DFT results

Q: What does LAK on r2SCAN geometries give for a Ga atom (bonded to 5 O; 2.84 Å from the defect) at interstitial H (charge -1; as a hydroxyl; nearest metals Ga at 2.5 Å, Ga at 2.8 Å, Ga at 2.8 Å, Ga at 2.8 Å and Zn at 3.2 Å) in non-crystalline Ga-Zn oxide of metal composition Ga:Zn = 5:1 (remark: such values missed their lab check; a learned potential made the glass; metals trap two of the electrons)?
A: The C_Q (e²qQ/h) of ⁷¹Ga is 7.3 MHz.